Computed values

crystal, space group, system, theory, remark, result
Σ3 (111)[1-10] symmetric tilt grain boundary in fcc Cu, -, "laterally clamped tension normal to the boundary at 0 K, bicrystal with 12 sites, least width 2.5 Å, boundary spacing 12 Å, 450 eV energy cutoff, clean bicrystal length as gauge length, tension counted positive", RPBE, -, σnn(ε = 18%) 18.6 GPa; σnn(ε = 18.75%) 18.8 GPa
"2×1-reconstructed Si(001), otherwise H-terminated", -, "reaction NH3(g) → NH2* + H* (dissociative adsorption; NH2 goes to the Si atom and H to the Ge atom) at the two atoms of one dimer (bare Si and bare Ge), 2.36 nm² supercell", transition-state theory on rev-vdW-DF2//r2SCAN+rVV10, r2SCAN+rVV10 missed its lab check on barriers, "log10 k (s⁻¹) for barrier crossing from the adsorbed state, 1000 °C 9.6"
gas-phase reaction Te(OtBu)2 + NH3 → Te(NH2)(OtBu) + tBuOH, -, -, ωB97M(2)//PBE0-D3(BJ), not checked against measurements, "heat of reaction at 298 K (ΔH, negative if exothermic) 13.4 kJ/mol"
C54 TiSi2(001) / about 10 Å of melt-quenched TiN / C54 TiSi2(001) junction, -, "the lowest in energy of 3 small samples, listed from the bottom up, close-packed rows parallel, with a the shortest axis and c the longest", r²SCAN, a learned potential made the glass, mean Bader charge of the interlayer's N atoms -1.77 e; mean Bader charge of the interlayer's Ti atoms 1.65 e
orthorhombic nickel monosilicide (NiSi), Pnma, "(101) surface plane, outer planes as cut: Ni/Ni/Si/Si at depths of 0.0/0.1/0.2/0.8 Å, axes: 5.2 × 3.4 × 5.6 Å", rev-vdW-DF2, not checked against measurements, surface energy σ 2.1 J/m²
a-AlF3, -, "top Al atom (originally bonded to 5 F) carrying 1 acac (the surface has 1 F fewer), 1.39 nm² supercell", r2SCAN+rVV10, one site of one small amorphous model, "atoms-in-molecules (AIM) Bader charge of Al 2.64 e; total Bader charge on the ligands -0.83 e; outward atomic displacement of Al 0.14 Å; shortest bond distance from the Al atom to the surface 1.81 Å; Nb(Al–surface), remaining 4"
elemental silicon (Si), -, "palladium on a lattice site next to interstitial hydrogen, charge 0, spin 1/2, about C1 symmetry, nucleus: Si with 4 Si at 2.34 to 2.36 Å, 5.97 Å from the atom with the most spin", HSE, the isotropic part lacks core polarization, weakest principal silicon-29 hyperfine coupling -19.2 MHz; ²⁹Si hyperfine parameter A2 (principal values ordered by magnitude) -20.0 MHz; largest-magnitude principal value of the ²⁹Si hyperfine tensor -32.4 MHz
gaseous CH3NNH, -, partial pressure 10 Pa in 100 Pa of N2, unimolecular rate theory on CCSD(T)//PBE0-D3(BJ), the same calculation in ωB97M-V missed its lab check on main-group rates, "lg(k_upper / s⁻¹) at 100 °C, one-step unimolecular decomposition, sum over channels -15.4; lg(k_upper / s⁻¹) at 200 °C, one-step unimolecular decomposition, sum over channels -9.3; lg(k_upper / s⁻¹) at 300 °C, one-step unimolecular decomposition, sum over channels -5.5; lg(k_upper / s⁻¹) at 400 °C, one-step unimolecular decomposition, sum over channels -2.8; temperature at which the maximum estimate of the total one-step unimolecular dissociation rate reaches 0.01 s⁻¹ 440 °C"
3C-SiC (F-43m) with In on 1.56% of the Si sites (7.6×10²⁰ cm⁻³), -, "periodic array of neutral dopants, at the undoped r2SCAN lattice, no spin-orbit coupling", LAK on r2SCAN geometries, not checked against measurements; its carriers are neither clearly free nor bound, "CBM energy of the doped crystal relative to the pristine CBM, after alignment at the host cores 0.046 eV; unfolded weight at the conduction band edge Ec 98 %; In contribution to the conduction band minimum 1.5 %; minority-spin CBM minus majority-spin CBM -0.001 eV"
"H-passivated AlN(0001), except at the reaction site", -, "reaction GaH(g) + NH2* → NH(GaH2)* (insertion in a surface bond) at a surface Al atom, 3/4 ML H, with an H-terminated Al neighbour, 1.00 nm² supercell", ωB97M-V//r2SCAN+rVV10, not checked against measurements; the surface rearranged as it relaxed, E_ads of the unreacted molecule (negative = bound) -2.48 eV; product energy referenced to the separated reactants -1.93 eV
a-Si3N4 surface bearing 4.3 NH2 groups and 4.3 NH groups per nm², -, "reaction N-H* + Ru(PhEt)(Et-chd) → N-Ru(PhEt)(Et-chd·H)* (Ru(PhEt)(Et-chd) = (1-ethyl-1,4-cyclohexadiene)(ethylbenzene)ruthenium), supercell area 1.16 nm², p_gas = 10 Pa", transition-state theory on ωB97M-V//r2SCAN+rVV10, r2SCAN+rVV10 missed its lab check on sticking probabilities; a lower path may exist; crowded by its periodic images; its edge-sharing tetrahedra may be unusually reactive; one patch of a glass that a learned potential made; the slab has a lower form; with estimated vibrations, log10 of the rate constant from the adsorbed state in s⁻¹ at 250 °C -9.0
(0001)-oriented α-quartz (SiO2) with surface fluorine at an areal density of 9.7 atoms/nm², -, "etch step (*O)SiF3 + HF(g) + HF(g) → *OH + HF(g) + SiF4(g) (HF breaking the last Si-O back bond, with a second HF as the proton's relay; once the site has reacted with 1 HF), cell area 1.44 nm²", r2SCAN+rVV10, the saddle covers only a later part of the step, "Si-F distance at the transition state (a bond that the reaction forms) 1.87 Å; F-H distance at the transition state (a bond that the reaction forms) 1.38 Å; O-H distance at the transition state (a bond that the reaction forms) 1.73 Å; F-H distance at the transition state (a bond that the reaction breaks, shorter of two) 0.97 Å; F-H distance at the transition state (a bond that the reaction breaks, longer of two) 1.00 Å; scissile Si–O bond length in the transition structure 1.78 Å"
gas-phase reaction ZrCp2(NH2)2 → ZrCp2(NH2) + NH2, -, -, a collision-limit estimate on ωB97M(2)//PBE0-D3(BJ), not checked against measurements, log₁₀ of the upper-bound high-pressure-limit rate coefficient in s⁻¹ at 200 °C -19.3; log₁₀ of the upper-bound high-pressure-limit rate coefficient in s⁻¹ at 300 °C -12.8; log₁₀ of the upper-bound high-pressure-limit rate coefficient in s⁻¹ at 400 °C -8.3
the aqueous cleavage of the Si-N bond of Si(NHSiH3)(NH2)2-NHSiH3 (a cluster model of silicon nitride) by water, -, "3 further explicit waters, in pure water, associative path", ωB97M-V/C-PCM//B3LYP-D4, this method missed its lab check, "complexation free energy at 25 °C (reactant complex minus separated reactants) 17.7 kJ/mol; first transition-state free energy referenced to the reactants at infinite separation (silicon–oxygen bond formation, 25 °C) 84.6 kJ/mol; G(first intermediate, adduct) − G(separated reactants) at 25 °C 5.1 kJ/mol; relative free energy of the second transition structure (H transfer) at 25 °C, with the sum of the isolated reactants set to zero 48.9 kJ/mol; Gibbs free energy change from the separated reactants to the second intermediate, an adduct, at 25 °C 44.5 kJ/mol; ΔG(separated reactants → adduct IM3) at 25 °C 33.1 kJ/mol"
gas-phase dissociation SiPh(OMe)⁻ → SiPh⁻ + OCH3, -, -, ωB97M-V//ωB97X-D3(BJ), not checked against measurements, dissociation energy D_0 4.03 eV
amorphous InGaZnO4 of low density (5.53 g/cm³), -, "O atom (bonded to 3 In and 1 Zn at 1.98 to 2.40 Å), defect-free, quenched sample 6", r2SCAN with semicore states, such values missed their lab check; a learned potential made the glass, nuclear quadrupole coupling constant C_Q of ¹⁷O 3.90 MHz